Simulation summary

rhombohedral AgBi2CoY2 (R3m, #160), (0001) biaxial strain, ε = -2% | DFT-PBEsol | lattice parameter a: 4.552 Å | c-axis lattice parameter: 23.08 Å | volumetric mass density: 9.173 g/cm³ | average nearest-neighbor distance: 2.734 Å | min. Ag–1NN distance: 2.858 Å | maximum first-shell Ag–neighbour separation r_max: 3.015 Å
trigonal C7GeSi6Sn2 (P3m1, #156), (0001) biaxial strain, ε = -3% | DFT-PBEsol | lattice parameter a: 3.159 Å | c-axis lattice parameter: 23.75 Å | volumetric mass density: 4.551 g/cm³ | average nearest-neighbor distance: 1.970 Å | min. Si–1NN distance: 1.843 Å | maximum first-shell Si–neighbour separation r_max: 1.929 Å
tetragonal O2SnZn (P4mm, #99), at 2 GPa | PBE+D3(BJ) | lattice parameter a: 3.864 Å | c-axis lattice parameter: 4.179 Å | volumetric mass density: 5.750 g/cm³ | average nearest-neighbor distance: 2.067 Å | min. O–1NN distance: 2.014 Å | maximum first-shell O–neighbour separation r_max: 2.227 Å
monoclinic CuILi2S3Te (Cm, #8) | DFT-PBE | lattice parameter a: 8.789 Å | b lattice parameter: 7.621 Å | volumetric mass density: 3.667 g/cm³ | average nearest-neighbor distance: 2.418 Å | lattice parameter β (conventional cell): 93.74 ° | min. Li–1NN distance: 2.498 Å